Computed values

monoclinic Ag1 Ga2 In4 in Cc was studied in DFT-r2SCAN, where its product of resistivity and electron mean free path along the least favourable axis equals 18.7 ×10⁻¹⁶ Ω m².

Bi6HfO8(PO4)2 in C2 was studied in r²SCAN shifted to the HSE06 gap + spin-orbit coupling, where its absorption threshold for vertical transitions at α = 1 μm⁻¹ equals 3.87 eV, its computed absorption edge offset above Eg equals 0.10 eV, its absorption threshold for vertical transitions at α = 10 μm⁻¹ equals 4.52 eV, its direct optical absorption coefficient α at λ = 589 nm equals 0.00 per μm and its ideal solar cell efficiency η (thickness L = 0.5 μm, direct absorption) equals 0.1 %.

orthorhombic Au2 La2 Si4 Y1 Zn2 in Immm was studied in DFT-r2SCAN, where its number of 5d electrons per lanthanum atom in filled states equals 2.5, its mean energy of the filled lanthanum 5d states measured from the Fermi level equals -2.42 eV, its number of 4f electrons per lanthanum atom in filled states equals 0.2, its mean energy of the filled lanthanum 4f states measured from the Fermi level equals -2.04 eV, its number of 4d electrons per yttrium atom in filled states equals 2.1 and its mean energy of the filled yttrium 4d states measured from the Fermi level equals -2.13 eV.

Within DFT-r2SCAN, orthorhombic La4 Pt7 in C222 is found to have a mass density of 12.9 g/cm3.

monoclinic Pt4 Ta1 Zr1 in C2/m was studied in DFT-r2SCAN, where its ⟨ε2^inter⟩ (800–2500 nm) equals 13.

Within r²SCAN+rVV10, C7H2BrF4NO in P-1 is found to have a mh at 18° to the (001) plane normal of 3.4 mₑ and a hole effective mass at 7° from the normal to the bc plane of 3.8 mₑ.

triclinic C12H8Cl3NO2S in P-1 was studied in DFT-HSE06, where its computed direct band gap equals 4.73 eV and its computed SOC-corrected band gap equals 4.73 eV.

hexagonal Cs1 Lu1 S2 in P63/mmc was studied in r²SCAN+rVV10, where its VBM-referenced center of mass of the occupied S 3p partial DOS equals -1.58 eV.

Within DFT-r2SCAN, rutile-type IrO2 is found to have a product of resistivity and electron mean free path along the least favourable axis of 15.5 ×10⁻¹⁶ Ω m².

Recoil-free γ-ray resonance absorption by iridium-193 in monoclinic Ba1 Ir5 La8 in C2/m was studied in DFT-r2SCAN, where its ⟨δ⟩ relative to Ir metal equals 3.34 mm/s.

Within r²SCAN+rVV10, RbPuH2Br8 in P-1 is found to have a number of 4p electrons per rubidium atom in filled states of 6.0, a VBM-referenced center of mass of the occupied Rb 4p partial DOS of -9.33 eV, a number of 6d electrons per plutonium atom in filled states of 2.5, a number of 5f electrons per plutonium atom in filled states of 4.9, a VBM-referenced center of mass of the occupied Pu 5f partial DOS of -1.37 eV and a number of 1s electrons per hydrogen atom in filled states of 0.5.

MgTi3Pt4 in Pmma was studied in DFT-r2SCAN, where its shortest Ti–Pt distance equals 2.74 Å and its shortest Mg–Pt distance equals 2.75 Å.

Within DFT-r2SCAN, monoclinic Ga2 In1 Pd8 in C2/m is found to have a number of 4s electrons per gallium atom in filled states of 1.1, a mean energy of the filled gallium 4s states measured from the Fermi level of -7.17 eV, a number of 4p electrons per gallium atom in filled states of 2.0 and a mean energy of the filled gallium 4p states measured from the Fermi level of -3.95 eV.

monoclinic Al2 Ge3 Sr2 in C2/m was studied in DFT-r2SCAN, where its Im ε_inter at ħω = 0.5 eV equals 15, its Im ε_inter at ħω = 0.75 eV equals 7.6, its Im ε_inter at ħω = 1 eV equals 7.6, its Im ε_inter at ħω = 1.25 eV equals 5.5, its Im ε_inter at ħω = 1.5 eV equals 7.7 and its Im ε_inter at ħω = 2 eV equals 11.

orthorhombic Bi2 Y1 in Pnma was studied in r²SCAN+rVV10, where its bare intraband plasma frequency ħω_p equals 3.11 eV, its lowest bare plasma energy over all polarisations equals 2.31 eV, its lowest bulk plasmon energy equals 13.68 eV, its absorptance averaged over the solar spectrum in the opaque limit equals 43 %, its T_vis of a 10 nm film equals 15 % and its width of the energy range where the principal components of Re ε differ in sign equals 0.00 eV.

Within DFT-r2SCAN, rock-salt ErAs is found to have a 400–700 nm absorption cross section per volume of a sphere in water in the small-particle limit of 12 μm²/μm³ and a 700–1350 nm absorption cross section per volume of a sphere in water in the small-particle limit of 3.8 μm²/μm³.

tetragonal Ag2 Br7 Cs2 Tl1 in I4/mmm was studied in r²SCAN+rVV10, where its density of states at the Fermi energy equals 0.18 per eV per atom.

orthorhombic Ag1 La2 Mg4 Pd1 in Amm2 was studied in DFT-r2SCAN, where its product of resistivity and electron mean free path along the least favourable axis equals 32.6 ×10⁻¹⁶ Ω m².

Within DFT-r2SCAN, orthorhombic Cs2 O14 P4 Pd3 in Cmc21 is found to have a number of 5p electrons per cesium atom in filled states of 6.0, a VBM-referenced center of mass of the occupied Cs 5p partial DOS of -6.95 eV, a number of 4d electrons per palladium atom in filled states of 8.6, a VBM-referenced center of mass of the occupied Pd 4d partial DOS of -1.38 eV, a number of 3p electrons per phosphorus atom in filled states of 1.1 and a VBM-referenced center of mass of the occupied P 3p partial DOS of -6.44 eV.

Within DFT-r2SCAN, orthorhombic Co4 Ga3 Sc2 in Cmce is found to have a shortest Co–Ga distance of 2.43 Å and a shortest Sc–Co distance of 2.69 Å.

Within DFT-r2SCAN, monoclinic Ni1 Pt1 Zn1 in Cm is found to have a bulk modulus B of 196 GPa.

tetragonal Al5 Ta1 Ti4 in P4/mmm was studied in DFT-r2SCAN, where its Im ε_inter at ħω = 0.5 eV equals 63, its Im ε_inter at ħω = 0.75 eV equals 33, its Im ε_inter at ħω = 1 eV equals 24, its Im ε_inter at ħω = 1.25 eV equals 23, its Im ε_inter at ħω = 1.5 eV equals 20 and its Im ε_inter at ħω = 2 eV equals 17.

Within r²SCAN+rVV10, triclinic C15H14BrCuN3O2 in P-1 is found to have a distance to the convex hull of 206 meV atom⁻¹, a cohesive energy per atom of 4.99 eV atom⁻¹ and a mass density of 1.80 g/cm3.

cubic Ni1 Sn1 Zn1 in F-43m was studied in DFT-r2SCAN, where its 400–700 nm absorption cross section per volume of a sphere in water in the small-particle limit equals 18 μm²/μm³ and its 700–1350 nm absorption cross section per volume of a sphere in water in the small-particle limit equals 4.3 μm²/μm³.

Within r²SCAN+rVV10, monoclinic La1 Sb3 in C2/m is found to have a number of 5d electrons per lanthanum atom in filled states of 2.1, a mean energy of the filled lanthanum 5d states measured from the Fermi level of -2.92 eV, a number of 4f electrons per lanthanum atom in filled states of 0.2, a mean energy of the filled lanthanum 4f states measured from the Fermi level of -1.51 eV, a number of 5s electrons per antimony atom in filled states of 1.7 and a mean energy of the filled antimony 5s states measured from the Fermi level of -9.42 eV.

Ti3MoC4 in R-3m was studied in DFT-r2SCAN, where its ε1 at 633 nm equals 6.6 and its imaginary part of the dielectric function at 633 nm equals 14.

tetragonal Fe4 Hf1 Zn8 in I4/mmm was studied in DFT-r2SCAN, where its unscreened plasma frequency equals 2.97 eV, its Fermi-surface rms average of vF equals 2.70 ×10⁵ m/s, its resistivity–mean free path product (ρλ) equals 16.0 ×10⁻¹⁶ Ω m², its lowest Drude plasma frequency equals 2.89 eV, its ωp,max equals 3.11 eV and its resistivity–mean free path product along the best axis equals 14.3 ×10⁻¹⁶ Ω m².

tetragonal B4 Co4 Ta1 Y1 in P4/mmm was studied in DFT-r2SCAN (remark: metallic, and in good metals electrons carry most of the heat), where its K/G equals 1.37, its longitudinal sound velocity equals 6.80 km s⁻¹, its transverse acoustic velocity equals 4.13 km s⁻¹, its average speed of sound equals 4.57 km s⁻¹, its Debye temperature (ΘD) equals 620 K and its theoretical minimum κL equals 1.7 W/(m·K).

Re4Xe3O10F14 in P-1 was studied in r²SCAN + spin-orbit coupling, where its hole-band spin splitting equals 0.00 meV, its valence-band spin-splitting coefficient α equals 0.00 eV Å, its conduction-band spin splitting equals 0.00 meV and its CB spin-splitting coefficient α equals 0.00 eV Å.

tetragonal Ge6 Ir4 La1 in I-42m was studied in DFT-r2SCAN, where its EFG Vzz (La) equals 19.2 ×10²¹ V/m², its EFG asymmetry (La) equals 0.00, its magnitude of the La quadrupole coupling constant equals 95.8 MHz and its La NQR frequency ν_NQR (highest line) equals 20.5 MHz.

Within DFT-r2SCAN, Lu2Ru3Si5 in P4/mnc is found to have a reflectivity (450 nm) of 47 %, a reflectivity (550 nm) of 46 %, a reflectivity (633 nm) of 47 % and a reflectivity (650 nm) of 47 %.

CuSO4·H2O in P-1 was studied in DFT-r2SCAN, where its elastic constant C11 equals 139 GPa, its elastic constant C12 equals 36.5 GPa, its elastic constant C13 equals 30.1 GPa, its elastic constant C22 equals 84.4 GPa, its elastic constant C23 equals 21.1 GPa and its elastic constant C33 equals 62.3 GPa.